Calculated properties

uranyl metavanadate in C2/m, nonmagnetic calculation
functional: r2SCAN+rVV10
calculated E_gap: 1.59 eV

Lu4NH4 in P-3m1
functional: r2SCAN+rVV10
total magnetic moment per atom: 0.00 μB/atom

Sc4Se4S in I4/m, wavelength: 633, thickness: 200
functional: DFT-PBEsol
polarization contrast in reflectance at 633 nm: 4 points

VK3Te2S2 in Fmm2
functional: r2SCAN+rVV10
total magnetic moment per atom: 0.00 μB/atom

K2CaGe2Te2O12 in P-3
functional: HSE06+D3
calculated minimum direct band gap: 5.34 eV
calculated density: 4.68 g/cc
ΔE vs. competing phases: 75 meV per atom

OsThSi in P4/nmm
functional: DFT-r2SCAN
max. atomic moment: 0.05 μB
magnetization: 0.04 T
absolute spin polarisation at the Fermi level: 79 %

Bi3SbTe2Se4 in R3m
functional: r2SCAN+rVV10
total magnetic moment per atom: 0.00 μB/atom

PbFCl-type barium hydride bromide
functional: r2SCAN+rVV10
max. Brillouin FOM (n⁷p²/ρv): 210 10⁻⁹ m² s/kg
mean refractive index change per unit pressure: 17.09 10⁻³ per GPa
maximum stress-optic coefficient: 6.91 per TPa
maximum acousto-optic figure of merit M2 for longitudinal waves: 13.36 10⁻¹⁵ s³/kg

lithium nickelate in P21/c
functional: r2SCAN+U
r2SCAN+U lattice heat capacity per unit volume at 298 K in the harmonic approximation: 3.77 MJ/(m³·K)

Nb3Na2RbO9 in Amm2
functional: DD-r2SCANH with spin-orbit coupling
lowest direct band-to-band transition energy minus band gap in DD-r2SCANH: 0.44 eV

WTa2B6 in P6/mmm
functional: rev-vdW-DF2
calculated E_gap: 0.00 eV

Sn3Se2S4 in P-3m1
functional: DFT-HSE06
calculated E_gap: 0.90 eV

sodium lanthanum oxide in R-3m
functional: r2SCAN+rVV10
lowest optical phonon frequency: 112 cm⁻¹
maximum zone-center phonon frequency with LO-TO splitting: 522 cm⁻¹
partial-Hessian vibrational wavenumber of Na (other atoms frozen): 163 cm⁻¹

CaNaAs in P4/nmm
functional: r2SCAN+rVV10
total magnetic moment per atom: 0.00 μB/atom

Zr2Si2AsTe in P4/nmm
functional: r2SCAN+rVV10
formation energy: -0.89 eV/atom

Al2Li2SiS6 in Fdd2
functional: DFT-r2SCAN
formation energy: -1.24 eV/atom

BiNa3S4 in I-43m
functional: r2SCAN, of the electrons alone, at long wavelengths
index of refraction (n): 2.340
birefringence magnitude: 0.000

scandium carbodiimide in C2/m
functional: r2SCAN+rVV10
remark: without LO-TO splitting
highest-frequency Γ mode without LO–TO splitting: 2169 cm⁻¹

NiZn2GeO5 in Cm
functional: PET-OMat, Reuss's bound at 300 K (on a structure that the potential relaxed and DFT didn't)
bulk modulus in the Reuss approximation at 300 K computed with a machine-learned force field: 136 GPa

TiCa2O4 in Pbam
functional: DFT-HSE06
V/N: 12.1 Å³ per atom

TlRbP2Se6 in Imm2
functional: r2SCAN+rVV10
total magnetic moment per atom: 0.00 μB/atom

PdTe3Se2 in P-3m1
functional: r2SCAN+rVV10
formation energy: -0.07 eV/atom

GaAlBr2Cl2 in Fmm2
functional: DD-r2SCANH with spin-orbit coupling
lowest direct band-to-band transition energy minus band gap in DD-r2SCANH: 0.07 eV

Al3Mg3C3N in P3m1
functional: DFT-r2SCAN
total magnetic moment per atom: 0.00 μB/atom